Computed values

According to GGA-PBE, trigonal lanthanum yttrium oxide(11$\bar{2}$0) (P3m1) (slab thickness = 7.6 Å) (remark: doubtful: it includes the strain energy of another functional's geometry) has a surface formation energy of 1.04 J m⁻².
At the GGA-PBE level, the (010) surface of BiSb3SeTe5 (Cm) (6.4 Å film) shows a surface formation energy of 0.34 J m⁻².
According to GGA-PBEsol, tetragonal Al$_{2}$NiRh(110) (P4/mmm) (slab thickness = 6.2 Å) has a surface formation energy of 1.87 J m⁻².
According to WC, hexagonal RhTi(11$\bar{2}$0) (P$\bar{6}$m2) (slab thickness = 7.1 Å) (remark: doubtful: it includes the strain energy of another functional's geometry) has a surface formation energy of 1.94 J m⁻².
At the SevenNet-0 (machine-learned potential) level, tetragonal ordered Hf$_{0.5}$Ti$_{0.5}$O$_{2}$(100) (P$\bar{4}$2$_{1}$m) (slab thickness = 9.5 Å) shows a surface formation energy of 0.86 J m⁻².
According to PET-OMat-S+D3(BJ) (machine-learned potential), orthorhombic ordered CdSe$_{0.6}$Te$_{0.4}$(100) (Imm2) (slab thickness = 9.0 Å) has a surface formation energy of 0.39 J m⁻².
According to GGA-PBE, rhombohedral Hg$_{2}$AsI(11$\bar{2}$0) (R3m) (slab thickness = 6.7 Å) (remark: doubtful: it includes the strain energy of another functional's geometry) has a surface formation energy of 0.03 J m⁻².
At the GGA-PBEsol level, bcc gold(110) (slab thickness = 4.6 Å) shows a surface formation energy of 1.08 J m⁻². In the lab, Au (fcc, Fm-3m) shows a mean surface energy of 1.4 J/m².
According to PET-OMAD-S (machine-learned potential), tetragonal SnSi$_{2}$(110) (I4$_{1}$/amd) (slab thickness = 3.5 Å) has a surface formation energy of 0.99 J m⁻².
At the GGA-PBE level, trigonal HgCdSSe(11$\bar{2}$0) (P3m1) (slab thickness = 8.6 Å) shows a surface formation energy of 0.17 J m⁻².
At the RPBE level, the (11-20) surface of hcp Pt (P63/mmc) (9.7 Å film) (remark: doubtful: it includes the strain energy of another functional's geometry) shows a surface formation energy of 1.73 J m⁻². Experimentally, Pt (phase not stated) has a mean surface energy of 2.28 J/m² (at melting point).
According to GGA-PBEsol, orthorhombic NiCoB(110) (Fmmm) (slab thickness = 5.3 Å) has a surface formation energy of 2.97 J m⁻².
According to PW91, hexagonal ordered Hf$_{0.5}$Zr$_{0.5}$(11$\bar{2}$0) (P$\bar{6}$m2) (slab thickness = 4.8 Å) (remark: doubtful: it includes the strain energy of another functional's geometry) has a surface formation energy of 1.71 J m⁻².
According to MACE-MPA-0 (machine-learned potential), orthorhombic B$_{3}$NP$_{2}$(100) (Imm2) (slab thickness = 4.5 Å) has a surface formation energy of 1.15 J m⁻².
At the GGA-PBE level, tetragonal ordered InP$_{0.8}$As$_{0.2}$(100) (I$\bar{4}$m2) (slab thickness = 4.2 Å) shows a surface formation energy of 0.44 J m⁻².
According to GGA-PBE, the (100) surface of Pd2GeSi (Pmn21) (5.2 Å film) has a surface formation energy of 1.09 J m⁻².
At the GGA-PBE level, the (001) surface of C54 TiGe2 (Fddd) (4.4 Å film) shows a surface formation energy of 1.30 J m⁻².
At the GGA-PBE level, rock-salt titanium nitride(001) (slab thickness = 10.5 Å) (remark: doubtful: it includes the strain energy of another functional's geometry) shows a surface formation energy of 1.14 J m⁻².
According to PET-OMat-S (machine-learned potential), tetragonal Pd$_{2}$CaP$_{2}$(100) (I4/mmm) (slab thickness = 8.2 Å) has a surface formation energy of 0.85 J m⁻².
At the BLYP level, the (100) surface of Ga (Cmce) (4.5 Å film) (remark: doubtful: it includes the strain energy of another functional's geometry) shows a surface formation energy of 0.20 J m⁻². As measured, Ga (Cmce) has a mean surface energy of 0.77 J/m² (293 K).
According to PET-MAD-S 1.6 (machine-learned potential), monoclinic Pb$_{3}$S$_{2}$Se(100) (C2/m) (slab thickness = 6.4 Å) has a surface formation energy of 0.53 J m⁻².
At the MACE-MPA-0 (machine-learned potential) level, rhombohedral ordered Sc$_{0.5}$In$_{0.5}$N(10$\bar{1}$0) (R$\bar{3}$m) (slab thickness = 5.6 Å) shows a surface formation energy of 1.80 J m⁻².
According to r²SCAN, the (10$\bar{1}$0) facet of niccolite (nickel arsenide) (slab thickness = 6.2 Å) has a surface formation energy of 0.98 J m⁻².
At the PET-OMat-S (machine-learned potential) level, orthorhombic NbTaAsP(010) (Imm2) (slab thickness = 3.4 Å) shows a surface formation energy of 1.80 J m⁻².